Simulation summary

Compound & Symmetry & Theory & Mean electron mass [electron masses] & measured \\
\hline
ZnSe & P3m1 & DFT (PBE) & 0.09 & ZnSe (cubic, F-43m): electron mass = 0.16 m_e \\